DFT results

[LDA] Bi2AsSeS (C2/m): highest Γ-point phonon frequency of the simulation cell = 270.5 1/cm, enthalpy of mixing ΔH_mix from the C2/m end members Bi2AsS2 and Bi2AsSe2 = 0.386 meV/atom
[PET-OMAD-S (machine-learned potential)] AuCu4In2Sn (Pmm2): highest Γ-point phonon frequency of the simulation cell = 251.8 1/cm
[MACE-MPA-0 (machine-learned potential)] Nb2Ni (Fmmm): highest Γ-point phonon frequency of the simulation cell = 209.5 1/cm
[GFN1-xTB (tight binding)] B5N2SbPAs (Cm): highest Γ-point phonon frequency of the simulation cell = 908.3 1/cm
[CHGNet 0.3.0 (machine-learned potential)] In (I4/mmm): highest Γ-point phonon frequency of the simulation cell = 62.38 1/cm
[GGA-PBEsol] TaVO5 (P-1): highest Γ-point phonon frequency of the simulation cell = 938.2 1/cm, enthalpy of mixing ΔH_mix from the C2/c end members Ta2O5 and V2O5 = 21.50 meV/atom
[LDA] vacancy-ordered double perovskite Cs2ZrBr6: highest Γ-point phonon frequency of the simulation cell = 234.4 1/cm
[GGA-PBEsol] ordered Sn0.5Ge0.5C (Cmmm): highest Γ-point phonon frequency of the simulation cell = 763.6 1/cm, enthalpy of mixing ΔH_mix from the P42/mnm end members GeC and SnC = 35.58 meV/atom
[PET-OMAD-S (machine-learned potential)] InGa3NP2As (Pmm2): highest Γ-point phonon frequency of the simulation cell = 537.5 1/cm, enthalpy of mixing ΔH_mix from the Pmm2 end members In4NP2As and Ga4NP2As = -19.42 meV/atom
[HSE] Ba2SrIn2P4 (C2/m): highest Γ-point phonon frequency of the simulation cell = 316.1 1/cm
[PET-OMat-S (machine-learned potential)] Sr2Cu3AgTe4 (C222): highest Γ-point phonon frequency of the simulation cell = 142.9 1/cm
[MACE-MPA-0 (machine-learned potential)] KRbH2I4 (I422): highest Γ-point phonon frequency of the simulation cell = 819.3 1/cm, enthalpy of mixing ΔH_mix from the I4/mcm end members RbHI2 and KHI2 = 2.456 meV/atom
[PET-OMAD-S (machine-learned potential)] Ca3Bi2 (P-3m1): highest Γ-point phonon frequency of the simulation cell = 171.6 1/cm
[r²SCAN] ordered Sn0.125Si0.375Ge0.5 (P-43m): highest Γ-point phonon frequency of the simulation cell = 392.3 1/cm, enthalpy of mixing ΔH_mix from the F-43m end members SiGe and SnGe = 41.83 meV/atom
[GGA-PBEsol] chalcopyrite CuGaTe2: highest Γ-point phonon frequency of the simulation cell = 204.8 1/cm
[HSE] Ca3SrNb2O9 (P-3m1): highest Γ-point phonon frequency of the simulation cell = 904.1 1/cm
[PET-OMAD-S (machine-learned potential)] ZrScSb (P4/nmm): highest Γ-point phonon frequency of the simulation cell = 295.7 1/cm, enthalpy of mixing ΔH_mix from the P4/nmm end members Sc2Sb and Zr2Sb = 38.08 meV/atom
[HSE] MnZnO2 (P-4m2): highest Γ-point phonon frequency of the simulation cell = 529.2 1/cm, largest on-site spin moment = 4.269 μ_B, enthalpy of mixing ΔH_mix from the F-43m end members ZnO and MnO = -10.17 meV/atom
[r²SCAN] RbCs2K2F5 (C2/m): highest Γ-point phonon frequency of the simulation cell = 248.6 1/cm, enthalpy of mixing ΔH_mix from the C2/m end members RbK4F5 and RbCs4F5 = 16.89 meV/atom
[PET-MAD-S 1.6 (machine-learned potential)] Ag2ZnSiSe2S2 (C2): highest Γ-point phonon frequency of the simulation cell = 462.3 1/cm, enthalpy of mixing ΔH_mix from the I-4 end members Ag2ZnSiSe4 and Ag2ZnSiS4 = 3.576 meV/atom
[r²SCAN+D4] RbKNa4H6 (C2/m): highest Γ-point phonon frequency of the simulation cell = 947.4 1/cm, enthalpy of mixing ΔH_mix from the Immm end members KNa2H3 and RbNa2H3 = 1.705 meV/atom
[HSE] WC-type ZrSe (P-6m2): highest Γ-point phonon frequency of the simulation cell = 256.8 1/cm
[PBE0] Mg3Zn2S3Se2 (Cm): highest Γ-point phonon frequency of the simulation cell = 363.4 1/cm
[PET-OMAD-S (machine-learned potential)] B2AsP (Cm): highest Γ-point phonon frequency of the simulation cell = 752.8 1/cm, enthalpy of mixing ΔH_mix from the P63mc end members BAs and BP = 14.79 meV/atom
[PET-OMat-S (machine-learned potential)] MnPtF6 (R-3), +2% uniaxial strain parallel to [11-20]: highest Γ-point phonon frequency of the simulation cell = 605.9 1/cm, total energy per atom referenced to zero strain = 0.437 meV/atom, uniaxial tensile stress (negative in compression) = 0.504 GPa
[r²SCAN+D3(BJ)-ATM] CaBrF (F-43m): highest Γ-point phonon frequency of the simulation cell = 245.3 1/cm
[GGA-PBEsol] TiGe3O8 (P-4m2): highest Γ-point phonon frequency of the simulation cell = 1066 1/cm
[r²SCAN] ordered Al0.25Ga0.75N (Pm-3m): highest Γ-point phonon frequency of the simulation cell = 636.6 1/cm, enthalpy of mixing ΔH_mix from the Fm-3m end members AlN and GaN = 29.47 meV/atom
[r²SCAN] KCaBi (P4/nmm): highest Γ-point phonon frequency of the simulation cell = 221.2 1/cm
[r²SCAN+D3(BJ)] KAlO2 (I-42d): highest Γ-point phonon frequency of the simulation cell = 867.3 1/cm
[rVV10] 1T-PtS2: highest Γ-point phonon frequency of the simulation cell = 335.0 1/cm
[optB88-vdW] AgCoS2 (C2/m): highest Γ-point phonon frequency of the simulation cell = 395.6 1/cm